LiIO3 [P63], +2% uniaxial strain along [0001]; LDA; orientationally averaged effective hole mass (harmonic average): 6.098 mₑ; E_strain: 0.940 meV atom⁻¹; uniaxial stress σ (positive in tension): 1.247 GPa